{"formula": "TaO2Te", "sg": "P21/m", "xc": "r2SCAN meta-GGA", "mean atomic volume [Å³/atom]": 19.9}